Simulation summary

Formula & Space group & Functional & Result \\
\hline
lanthanum nitride & Pmmn & r²SCAN & magnitude of the N quadrupole coupling constant 0.112 MHz; highest ν$_{NQR}$(N) 0.094 MHz \\
Li$_2$NaBP$_2$O$_8$ & P-1 & r²SCAN & magnitude of the B quadrupole coupling constant 0.300 MHz; highest ν$_{NQR}$(B) 0.160 MHz \\
Ba3AlS4Cl & Pnma & r²SCAN+rVV10 & magnitude of the Cl quadrupole coupling constant 4.39 MHz; highest ν$_{NQR}$(Cl) 2.48 MHz \\
Co$_2$NbB$_2$ & I4/mmm & r²SCAN & magnitude of the Co quadrupole coupling constant 25.9 MHz; highest ν$_{NQR}$(Co) 5.56 MHz; principal EFG component V$_{zz}$ at the B site 0.01 ×10²¹ V/m² \\